LDA gives substitutional tantalum on the tungsten site (Ta$_{\mathrm{W}}$) in NbWSSe$_{3}$ (P3m1) (substitution level 1/4) (remark: doubtful: it includes the strain energy of another functional's geometry) a substitution energy of -0.58 eV.
PBEsol gives a (110)-oriented surface of beta-brass (CuZn) (film thickness 6.2 Å) a theoretical band gap of 0.00 eV. Experiment gives bulk CuZn (Pm-3m) a band gap of 0 eV (metallic, no gap).
HSE06+D3(BJ) gives the (001) surface of rock-salt ScN (Fm-3m) (4.5 Å film) an electron affinity of 2.34 eV.
r2SCAN+SOC gives a 2D form of 1T-TiSSe (N = 2 layers) a density of states at the Fermi level of 0.147 states/eV per atom.